Compound, Space group, System, Functional, Remark, Result
N-on-O substitution close to the Al2O3/GaN(0001) heterointerface, -, "4.7 Å into the amorphous Al2O3 from interface 1, the Ga face, (0001), of GaN against Al2O3, at a site bonded to 3 Al", r2SCAN meta-GGA, one site in one model; the same calculation in HSE06 missed its lab check, thermodynamic charge transition level ε(0/-1) referenced to the GaN valence band maximum 0.56 eV
rutile GeO2, P42/mnm, "Si on Ge's site next to a vacancy of Ge, charge -2, spin 1, about C1 symmetry, nucleus: O with 3 Ge at 1.88 to 1.93 Å, 2.48 Å from the atom with the most spin", r²SCAN on HSE06 geometries, -, ¹⁷O quadrupole coupling constant 6.67 MHz; integrated spin magnetization in the atom's Voronoi volume 0.083 electrons
amorphous LaAlO3 network, -, "reaction Al-O + H2O → Al-OH + H-O of one molecule with one Al-O bond, at one 1.78 Å bond picked as typical, with the attacked Al bonded to 4 O, and the leaving O to 2 Al and 1 La at angles of 114° and 122° to the bond", r²SCAN+rVV10, "barely checked against measurements; a learned potential made the glass; other bonds change too; probably about 0.2 eV too low, to judge by coupled cluster on molecules; the search is unsure in glasses with a metal; includes the molecule's move from another atom, where it may react more easily", activation barrier ΔE‡ referenced to the molecule's most stable precursor state at the bond 1.57 eV
hydroxyl-terminated hexagonal La2O3(0001) with a surface OH density of 10.0 nm⁻², -, "band of the bend of OH bonded to two La (mixed with the bend of OH bonded to three La; the 3rd highest in wavenumber of 3 such; one mode per cell) at the reacting site before the step O-H* + HfCl4 → O-HfCl3* + HCl, 1.2 nm² cell", rev-vdW-DF2, such values missed their lab check in r2SCAN+rVV10; one of several forms of this termination, ν̃_harm 461 cm^-1
reaction CuI* → Cu* + I* on Al/Cu-terminated η2-CuAl(001) (axes b < c < a), -, -, rev-vdW-DF2, this method puts whole depositions too far uphill, reaction energy with each species adsorbed separately 0.29 eV
"Br-substituted β-Si3N4(0001) (rearranged, initially clean, 4.0 N replaced per nm², 3 Br per replaced N)", -, "reaction N(surface) + 3 HBr(g) → 3 Br(surface) + NH3(g), 1.50 nm² cell", rev-vdW-DF2//r²SCAN+rVV10, "not checked against measurements; a rebuilt layer, which a real surface needn't reach; its edge-sharing tetrahedra may be unusually reactive", "cumulative average reaction energy up to this coverage, starting from zero -2.89 eV; mean energy change of the reaction on going from 2.7 nm⁻² to this coverage 0.44 eV"
amorphous In-Ga-Zn-O (In:Ga:Zn = 2:1:3), -, "O atom (bonded to 4 In; 3.80 Å from the defect) at an O vacancy holding two H (charge 0; as two H on metals; the missing O was bonded to 3 In and 1 Zn; nearest metals In at 2.0 Å, Zn at 2.3 Å, In at 2.5 Å, In at 2.5 Å and Zn at 2.6 Å)", LAK on r²SCAN geometries, such values missed their lab check; a learned potential made the glass, ¹⁷O quadrupole coupling C_Q (eQV_zz/h) -2.45 MHz
gaseous MgCl(OEt), -, name: chloro(ethoxo)magnesium, G0W0@ωB97X-D3(BJ)//ωB97X-D3(BJ), -, "vertical ionization energy from occupied level 1 (counted from the HOMO, degenerate levels as one) 10.1 eV"
pristine (10-10) face of AlN, -, "ordered monolayer of the sulfonic acid C12H26O3S (R-SO3H → RSO3* + H*, R = dodecyl, H* on a surface anion), 2.59 molecules per nm², 2 per cell", rev-vdW-DF2, not checked against measurements, energy change per molecule on reaction of the gas with the uncoated surface (negative if energy is released) -5.77 eV; monolayer formation energy per unit area from the uncoated surface and the gas (negative if favourable) -14.9 eV/nm²
wurtzite GaN, P63mc, "Al on Ga's site next to Ca on Ga's site, charge +1, spin 1, about C1 symmetry, nucleus: Ga with 4 N at 1.93 to 1.96 Å, 1.96 Å from the atom with the most spin", r²SCAN on HSE06 geometries, the isotropic part lacks core polarization; in a test radical the isotropic part was over 25% off the all-electron value, Fermi contact term for ⁶⁹Ga -45.1 MHz; anisotropic part (A∥ − a_iso)/2 of the ⁶⁹Ga hyperfine interaction 1.24 MHz
one Nb adatom on free-standing 1L 1H-MoS2 with one substitutional Re (Re_Mo), -, -, rev-vdW-DF2 on r²SCAN+rVV10 geometries, the same calculation in r2SCAN+rVV10 missed its lab check, saddle-point energy for permeation relative to the free atom -2.34 eV; energy of the penetration transition state referenced to the adatom on the pristine sheet 0.62 eV
polar orthorhombic (Pca21) ZrO2 with uncompensated vacancies on 1.56% of the O sites, -, "clamped to the polar phase's (111) plane at 0% biaxial strain, in its own lowest orientation, Zr32O63 cell", r²SCAN+rVV10, not checked against measurements, short lattice constant of the pseudocubic cell 5.062 Å; intermediate pseudo-cubic cell parameter 5.075 Å; length of the longest pseudocubic cell edge 5.268 Å